DFT results

Y4Ir3Au in P4/mmm | PET-OMat-S (machine-learned potential) (remark: without LO-TO splitting) | highest phonon wavenumber at q = 0 (without LO–TO splitting) 221 cm^-1
Rb2PbTe2 in Ibam | PET-OMat-S (machine-learned potential) (remark: without LO-TO splitting) | highest phonon wavenumber at q = 0 (without LO–TO splitting) 108 cm^-1
NaAlGeSe4 in No. 82 | PET-OMAD-S (machine-learned potential) (remark: without LO-TO splitting) | highest phonon wavenumber at q = 0 (without LO–TO splitting) 371 cm^-1
CFN in No. 59, at 1.5 GPa | rVV10 (remark: without LO-TO splitting) | highest phonon wavenumber at q = 0 (without LO–TO splitting) 2279 cm^-1